Task: estimate the GW (G0W0@PBE) result for CaMg5Se6 [C2/m].
Answer: calculated largest spacing between adjacent energy levels near the Fermi level 3.182 eV and calculated gap between the highest occupied and lowest unoccupied levels 3.182 eV

Task: estimate the PET-MAD-S 1.6 (machine-learned potential) result for the (001) surface plane of scheelite ScVO4 (5.3 Å thick).
Answer: surface energy γ 0.6 J/m^2

Q: What does HSEsol give for the (11-20) surface plane of InTeS2 [R-3m] (3.8 Å thick)?
A: The ionization energy is 5.8 eV.

Task: estimate the HSEsol result for the (110) surface plane of Hf4MoPd [P4/mmm] (11.7 Å thick).
Answer: electron work function 4.3 eV

Q: What does PBEsol give for a neutral Cu vacancy in Sr3Cu2Sn7 [P2/m] (24-atom cell, from the pure elements)?
A: The formation energy E_f is 0.3 eV.

Task: estimate the PBEsol result for the (100) surface plane of BaSrZnP2 [Cmc2_1] (4.2 Å thick).
Answer: electron affinity 1.5 eV

Q: What does vdW-DF-C09 give for the (100) surface plane of Ir3Co [Imm2] (5.4 Å thick)?
A: The electron work function is 4.6 eV.

Task: estimate the r2SCAN result for MgZn2Te3 [Cc].
Answer: length of lattice vector a 7.630 angstrom, unit-cell parameter b 13.25 angstrom and lattice parameter c 7.612 angstrom

Task: estimate the r2SCAN result for a neutral oxygen monovacancy (5-fold site) in NaSr2Ta3O9 [P-3m1] (supercell of 30 atoms).
Answer: mean radial displacement of the defect's first coordination shell (positive outward) -0.067 angstrom and maximum change in position of a host atom 0.164 angstrom

Q: What does r2SCAN give for Cs4CrTe4 [I-42m]?
A: The length of lattice vector a is 7.650 angstrom, the lattice parameter c is 15.18 angstrom, the ρ is 4.090 g/cm^3, the mean distance to the closest neighbouring atom is 3.140 angstrom and the minimum interatomic distance is 2.563 angstrom.

Q: What does PBEsol give for the (110) surface plane of V5RhPt4 [P4/mmm] (3.8 Å thick)?
A: The electron work function is 4.7 eV.

Task: estimate the r2SCAN result for BaReF6 [R-3m].
Answer: maximum site-projected spin moment 1.768 Bohr magnetons

Q: What does r²SCAN-L give for Sc3RuPd2 [P4/mmm] (remark: doubtful: it includes the strain energy of another functional's geometry)?
A: The formation energy per atom is -0.8 eV atom⁻¹.

Task: estimate the HSE06 result for CsHg [P-1].
Answer: average DOS within approximately ±0.4 eV of the Fermi level 0.610 states/eV per atom

Q: What does SCAN+rVV10 give for a lead substitutional on rhodium in YRhF6 [R-3] (substituted fraction x = 1/4)?
A: The M_tot per cell is 1 Bohr magnetons and the maximum site-projected spin moment is 0.377 Bohr magnetons.

Task: estimate the HSE06 result for the (101) surface plane of delta′-Ti2N (14.9 Å thick).
Answer: average DOS within approximately ±0.2 eV of the Fermi level 0.418 states/eV per atom

Q: What does LDA give for Nb3C2 [R-3c]?
A: The average DOS within approximately ±0.2 eV of the Fermi level is 0.540 states/eV per atom.

Task: estimate the PBEsol result for the (100) surface plane of Rh3Ga [Pmmn] (4.4 Å thick) (remark: doubtful).
Answer: average DOS within approximately ±0.2 eV of the Fermi level 1.165 states/eV per atom

Task: estimate the r2SCAN result for Mg substituting for Ag in Co3Ag [P-6m2] (1 in 9).
Answer: spin polarization near EF -68.39 %

Task: estimate the PBEsol result for a neutral In vacancy (site 3 of 6) in In6N4PAs [P3m1] (36-atom cell) (remark: doubtful).
Answer: M_tot per cell 0.253 Bohr magnetons and maximum site-projected spin moment 0.047 Bohr magnetons

Task: estimate the r2SCAN result for a zinc substitutional on aluminum in CaCuAl [P31m] (substituted fraction x = 1/9).
Answer: length of lattice vector a 7.012 angstrom, lattice parameter c 4.184 angstrom, average distance from the impurity site to the 6 nearest atoms 2.780 angstrom and lattice volume change on a per-atom basis -0.135 %

Q: What does MS-B86bl give for PdIn6 [P4/mmm]?
A: The average DOS within approximately ±0.4 eV of the Fermi level is 0.446 states/eV per atom.

Task: estimate the BLYP result for the (110) surface of CdHgTe2 [I-42d] (9.2 Å film) (remark: doubtful: it includes the strain energy of another functional's geometry).
Answer: surface energy γ 0.1 J/m^2

Task: estimate the LDA result for an indium substitutional on germanium in chalcopyrite CdGeAs2 [I-42d] (substituted fraction x = 1/8) (remark: doubtful: it includes the strain energy of another functional's geometry).
Answer: ΔE_sub 0.3 eV

Q: What does HSE12s give for a neutral Ti-on-Zn antisite in Ti4Zn [I4/mmm] (25-atom cell)?
A: The average DOS within approximately ±0.4 eV of the Fermi level is 0.919 states/eV per atom.

Task: estimate the HSE06 result for the (11-20) surface plane of HfAgZn [P-6m2] (4.5 Å thick).
Answer: calculated E_gap 0.0 eV

Task: estimate the PBEsol result for Fe2ZnAl [P4/mmm].
Answer: average DOS within approximately ±0.4 eV of the Fermi level 0.736 states/eV per atom, spin polarization near EF -55.74 % and maximum site-projected spin moment 2.080 Bohr magnetons

Task: estimate the PET-MAD-S 1.6 (machine-learned potential) result for a neutral rhodium monovacancy in MoRhP [Pnma] (vs. pure elements, 24 atoms/cell).
Answer: formation energy E_f 2.0 eV

Q: What does LDA give for the (110) surface plane of Fe2Ir [C2/m] (7.9 Å thick)?
A: The electron work function is 4.3 eV.

Q: What does PBEsol give for a calcium substitutional on scandium in AlB2-type ScB2 (substituted fraction x = 1/8)?
A: The average DOS within approximately ±0.4 eV of the Fermi level is 0.297 states/eV per atom.

Task: estimate the HSE06 result for the (10-10) surface plane of In2Sn7 [P-31m] (9.8 Å thick).
Answer: average DOS within approximately ±0.2 eV of the Fermi level 0.372 states/eV per atom

Task: estimate the HSE12s result for a neutral strontium monovacancy in LiSr4Fe3O12 [Im-3m] (supercell of 40 atoms).
Answer: M_tot per cell 26 Bohr magnetons and maximum site-projected spin moment 3.447 Bohr magnetons